Crystal; System; Functional; Remark; Initial-state Ga 1s binding-energy shift (relative to its element's mean in the defect-free film) [eV]; Initial-state Ga 1s binding-energy shift (relative to the same atom without the defect) [eV]
amorphous InGaZnO4; "Ga atom (bonded to 5 O; to 4 O without the defect; 3.37 Å from the defect) at interstitial H (charge -1; as a hydroxyl; nearest metals Zn at 2.4 Å, Zn at 2.4 Å, Zn at 2.5 Å, In at 2.7 Å and Ga at 2.8 Å)"; DFT (r2SCAN); "not checked against measurements; a learned potential made the glass; metals trap two of the electrons, and in HSE06 such forms are almost never as stable as charge +1; includes a lasting rearrangement of the glass; without the cell's charged background, about 0.2 eV higher per unit of positive charge; with the core hole its sign may differ"; 0.21; 0.38